Simulation summary

| compound | space group | functional | remark | result |
|---|---|---|---|---|
| Zn7Ga | I4/mmm | DFT-r2SCAN | elastically unstable | 11 component of the elastic stiffness tensor in Voigt notation 143 GPa; 12 component of the elastic stiffness tensor in Voigt notation 55.0 GPa; 13 component of the elastic stiffness tensor in Voigt notation 55.9 GPa; 33 component of the elastic stiffness tensor in Voigt notation 143 GPa; 44 component of the elastic stiffness tensor in Voigt notation -10.2 GPa; 66 component of the elastic stiffness tensor in Voigt notation -5.8 GPa |
| K2TiBr4F2 | C2/m | r²SCAN+rVV10 | - | conduction-band effective mass 3.50 m0 |
| Zr3TiRh2 | P4/mmm | DFT-r2SCAN | - | mean atomic volume 18.5 Å^3/atom |
| VCoB | Cmcm | DFT-r2SCAN | - | V 3d contribution to N(EF) in states per eV per V atom 0.96; Co 3d contribution to N(EF) in states per eV per Co atom 0.78; B 2p contribution to N(EF) in states per eV per B atom 0.063 |